DFT results

| compound | symmetry | case | theory | remark | result |
|---|---|---|---|---|---|
| vacuum-separated HfO2 (010) slab containing 6 cation planes and constructed from the non-centrosymmetric orthorhombic structure (space group Pca2_1) | - | polar axis c, 2×1 cell, bare, doped with 2 N for O and 1 O vacancy per 53 Å² cell, dopants in the outermost cation layer at the face with the higher vacuum level before doping | r2SCAN+rVV10 | this method missed its lab check; the doped film is only metastable with the dopants in the middle; includes a rearrangement of a face with the dopants in the middle | energy change on dopant segregation from the middle of the slab (negative if energetically preferred) -0.156 eV per N |
| cubic yttrium oxide | - | Ca substitutional on Y (CaY), site 8a, first coordination shell 6 × O, average site–O distance 2.28 Å | r2SCAN meta-GGA | - | QTAIM charge of the Ca atom with the defect in the +1 charge state 1.58 e |
| transition state 3 of the SiF3-OSi(OH)3 + HF2⁻ reaction in water (Si–O scission pathway, cluster model of SiO2) | - | 1 further explicit water, etchant at 1 mol/L, associative path; at this point: H transfer | B3LYP-D4/C-PCM | - | internuclear distance of the scissile Si–O bond to the leaving group 1.761 angstrom; magnitude of the imaginary vibrational frequency 182 1/cm |
| GaAs (gallium arsenide) | - | B-vacancy pair (BGa–VGa), charge -1, Cs symmetry, atom: the defect's B, with 4 As as neighbours | r2SCAN meta-GGA | - | highest local vibrational mode (LVM) frequency with only this atom allowed to move 484 1/cm; middle principal Einstein frequency of the atom with the rest of the lattice held fixed 460 1/cm; lowest vibrational wavenumber from the single-atom partial Hessian (all other atoms frozen) 456 1/cm |
| interstitial Re in amorphous Ti47N33O20 | - | relaxation started from the biggest holes in the network, averaged over sites | PBEsol on r2SCAN geometries | not checked against measurements; a learned potential made the glass | insertion energy relative to bulk Re 1.80 eV |
| RuCl(CO)3/RuAl(110) with mixed Al/Ru termination | - | - | rev-vdW-DF2 | - | r_max(Ru–C), adsorbate-internal bonds 2.52 angstrom; r_max(C–O), adsorbate-internal bonds 1.24 angstrom; r(Ru–O) within the adsorbate 2.25 angstrom; r(Ru–Cl) within the adsorbate 2.57 angstrom |
| dissociation of adsorbed H2O to adsorbed OH and H on Mo(321) with 1.8 preadsorbed acetylacetonate ligands per nm² | - | 1.67 nm² cell, acac: acetylacetonate | r2SCAN+rVV10//rev-vdW-DF2 | not checked against measurements; the layer has a lower arrangement that the search missed | ΔE_r (each adsorbed species calculated separately) -2.14 eV |
| P at an Ta site in a-Ta75Si25 | - | sample mean, one value per site | r2SCAN meta-GGA | not checked against measurements; a learned potential made the glass | substitutional formation energy referenced to bulk P and bulk Ta -0.15 eV |
| SiH3(NMe2) adsorbed on bare tetragonal SrTiO3(001), TiO2-ended | - | undissociated, 0.83 molecules/nm² | r2SCAN+rVV10 | the real surface's reconstruction is left out | energy cost of deforming the surface to its adsorbed geometry 1.06 eV; adsorbate strain energy (distortion/interaction analysis) 3.06 eV; interaction energy of the deformed adsorbate and surface -6.41 eV; nonlocal vdW term of the adsorption energy -0.43 eV |
| AlTiN2 | I41/amd | Nb interstitial (Nb(i)), alloy with an ordered atomic arrangement | PBEsol on r2SCAN geometries | not checked against measurements; it pushes an atom of Al off its site | heat of solution of Nb from bulk niobium 8.35 eV |
| reaction Rh(cod)(Cp)* → Rh(cod)* + (Cp)* on Rh(100) | - | cod: 1,5-cyclooctadiene | optB88-vdW//rev-vdW-DF2 | this method puts whole depositions too far uphill | ΔE_r (each adsorbed species calculated separately) -2.57 eV |
| interstitial Y atom in amorphous hydrogenated silicon carbonitride, a-SiCN:H, containing 21 at.% H | - | q = +1 e, averaged over the simulation cells | r2SCAN+rVV10 on r2SCAN geometries | not checked against measurements; the glass is a bond-switching model; the guest binds to a flaw of the glass in some cells; the glass settles at the lowest site, which raises the barrier; a lower path may be missing | diffusion barrier for 10 Å of travel starting at the global-minimum site 3.93 eV |
| amorphous In-Zn oxide (In:Zn = 1:2) | - | O atom (bonded to 2 In and 2 Zn; 2.90 Å from the defect) at an O vacancy with two H 4.1 and 4.2 Å away (charge 0; as two H on metals; the missing O was bonded to 4 In; the metals nearest to the vacant site are In at 2.3 Å, In at 2.6 Å, In at 2.6 Å, In at 2.8 Å and Zn at 3.0 Å) | r2SCAN meta-GGA | not checked against measurements; a learned potential made the glass; with the core hole its sign may differ | initial-state O 1s core-level shift (CLS) from the mean O binding energy in the defect-free film 0.21 eV; O 1s binding energy shift without final-state effects, relative to the same atom in the absence of the defect -0.04 eV |
| bare Ir(111) | - | gain peak (mostly the scissor of CH2 bonded to two Ir) in the infrared difference spectrum (after less before, reacting groups only, field normal to the surface, 20 cm-1 line width) of the step Me* → CH2* + H* (earlier: Me is adsorbed alone), 1.0 nm² cell | r2SCAN+rVV10 | such values missed their lab check in r2SCAN+rVV10; other bonds also changed, which the equation doesn't show; the product may have lower forms | band position (harmonic approximation) 1387 1/cm |
| α-quartz silica | - | S-Sn pair (SO–SnSi), N↑ − N↓ equivalent to 0 μB at q = 0 and 1 μB at q = -1 | HISS | such values missed their lab check | photon energy of vertical emission on electron capture at charge 0, if radiative 0.06 eV; vertical photoionization energy for electron emission from charge state -1 3.96 eV; vertical optical emission energy, defect to valence band, charge -1 before capture 5.01 eV; vertical photoionization energy for hole emission from charge state 0 8.91 eV |
| amorphous InGaZnO4 (a-InGaZnO4) | - | O atom (bonded to 1 In, 2 Ga and 1 Zn; to 2 Ga and 1 Zn without the defect; 3.10 Å from the defect) at an O vacancy with one H 2.3 Å away (charge -1; as H on metal; the missing O was bonded to 1 In and 2 Ga; the metals nearest to the vacant site are Ga at 1.5 Å, Zn at 1.6 Å, Zn at 2.3 Å, Ga at 2.5 Å and Ga at 3.0 Å) | r2SCAN meta-GGA | such values missed their lab check; a learned potential made the glass; metals trap two of the electrons, and in HSE06 such forms are almost never as stable as charge +1 | ¹⁷O quadrupolar coupling constant C_Q 3.33 MHz; η_Q 0.65 |